Formula  Symmetry  Case  Functional  Remark  Result
orthorhombic WIrO$_5$  Amm2, orthorhombic  neutral O vacancy (next to 2 Ir and 1 W), simulation box of 28 atoms  PBEsol  -  density of states within about 0.4 eV of the Fermi level 0.314 states/eV per atom
orthorhombic Co$_2$FeO$_4$  Imma, orthorhombic  Mn substitutional on Co (4-fold site), 25% Mn doping  SCAN  -  density of states within about 0.4 eV of the Fermi level 0.225 states/eV per atom; spin polarisation near the Fermi level 3.51 %; net spin moment of the cell 17.99 μB; largest spin moment on one atom 4.297 μB
trigonal AlCdBaSi$_2$  P3m1, trigonal  neutral Cd vacancy, simulation box of 30 atoms  AM05  -  density of states within about 0.4 eV of the Fermi level 0.355 states/eV per atom
4H-NbSe$_2$  P-6m2, hexagonal  -  PBEsol  doubtful  density of states within about 0.4 eV of the Fermi level 0.693 states/eV per atom
tetragonal HfTiCN  P4mm, tetragonal  Zr substitutional on Hf (next to 4 C and 2 N), 12.5% Zr doping  r2SCAN  -  density of states within about 0.4 eV of the Fermi level 0.245 states/eV per atom
NbW3Mo3  R3m  -  PBE  -  density of states within about 0.4 eV of the Fermi level 0.470 states/eV per atom
trigonal Hg$_2$Pt$_3$PdTe$_6$  P-3m1, trigonal  -  PBEsol  -  density of states within about 0.4 eV of the Fermi level 0.282 states/eV per atom; energy of mixing from Pt2HgTe3 and Pd2HgTe3 in the P-3m1 structure 4.114 meV/atom
NiCu2Al3  P2/m  neutral Ni vacancy, 24-atom cell  PBE  -  density of states within about 0.4 eV of the Fermi level 0.220 states/eV per atom
cubic InMo$_6$As  Pm-3, cubic  -  PBE  -  density of states within about 0.4 eV of the Fermi level 0.524 states/eV per atom
HfC  I4/mmm  under +1% of biaxial strain in the (001) plane  LDA  -  density of states within about 0.4 eV of the Fermi level 0.153 states/eV per atom
6R-CaSi$_2$  R-3m, rhombohedral  -  PBE  -  density of states within about 0.4 eV of the Fermi level 0.182 states/eV per atom
orthorhombic ordered Hf$_{0.8}$Zr$_{0.2}$N  Immm, orthorhombic  O substitutional on N (site 3 of 3), 20% O doping  r2SCAN  -  density of states within about 0.4 eV of the Fermi level 0.336 states/eV per atom